DFT results

1. α-cristobalite SiO₂(101) slab bearing 4.9 single silanols (≡Si-OH) per square nanometer of surface, band of the Si-O stretch of OH bonded to Hf and Si (one mode per cell) at the reacting site after the step O-Hf(OMe)3* + H2O → O-Hf(OH)(OMe)2* + MeOH (earlier: Hf(OMe)4 monomer binds at O-H and loses OMe as MeOH), 1.6 nm² supercell: r2SCAN+rVV10 (remark: the product may have lower forms) mean length of the stretching bonds 1.666 Å, Cartesian force constant between the bond's two atoms (along the bond) 20.3 eV/Å²
2. ruthenium(0001) carrying a quarter monolayer of oxygen in hcp hollows, (2×2), band of the symmetric N-C stretch of CH3 bonded to N (one mode per cell) at the reacting site after the step SiMe3(NMe2) → SiMe3* + NMe2*, 1.0 nm² supercell: r2SCAN+rVV10 (remark: the product may have lower forms) mean length of the stretching bonds 1.465 Å, Cartesian force constant between the bond's two atoms (along the bond) 18.0 eV/Å²
3. OH-terminated α-Al₂O₃(0001) with 15.3 bridging OH nm⁻², band of the O-H stretch of hydrogen-bonded OH bonded to two Al (2 modes per cell) at the reacting site before the step O-H* + RuCp2 → O-Ru(C5H5)* + CpH, 1.4 nm² supercell: PBEsol mean length of the stretching bonds 0.989 Å
4. β-Si₃N₄(101̄0) with 4.5 NH₂/nm² and 4.5 NH/nm², band of the symmetric N-H stretch of hydrogen-bonded NH2 bonded to Si (6 modes per cell) at the reacting site before the step N-H* + HfCl4 → N-HfCl3* + HCl, 1.3 nm² supercell: rev-vdW-DF2 mean length of the stretching bonds 1.027 Å
5. clean Mo(110), band of the C-H stretch of CH bonded to two C, Mo and Pt (mixed with the C-H stretch of CH bonded to two C and three Mo; one mode per cell) at the reacting site after the step Pt(MeCp)Me3 → Pt(MeCp)Me2* + Me*, 1.1 nm² supercell: rev-vdW-DF2 (remark: other bonds also changed, which the equation doesn't show; the product may have lower forms) mean length of the stretching bonds 1.104 Å
6. a-InGaZnO₄ surface at a coverage of 6.9 OH/nm², band of the Ga-O stretch of OH bonded to Ga (one mode per cell) at the reacting site before the step O-SiH3* + H2O → O-SiH2(OH)* + H2 (earlier: SiH3(NiPr2) binds at O-H and loses NiPr2 as HNiPr2), 1.2 nm² supercell: rev-vdW-DF2 (remark: one small patch, and a learned potential made the glass) mean length of the stretching bonds 1.837 Å
7. clean W(110), band of the symmetric W-O stretch of O bonded to three W (one mode per cell) at the reacting site after the step MoO2Cl2 → MoOCl2* + O*, 1.1 nm² supercell: r2SCAN+rVV10 (remark: the product may have lower forms) mean length of the stretching bonds 2.036 Å, Cartesian force constant between the bond's two atoms (along the bond) 9.6 eV/Å²
8. Si(110) surface with all other sites capped by H, band of the Si-H stretch of SiH bonded to Ge and two Si (one mode per cell) at the reacting site after the step Br* + H* → HBr(g) (at two bonded surface atoms (Ge-Br and Ge-H)), 1.3 nm² supercell: r2SCAN+rVV10 (remark: the product may have lower forms) mean length of the stretching bonds 1.497 Å, Cartesian force constant between the bond's two atoms (along the bond) 15.6 eV/Å²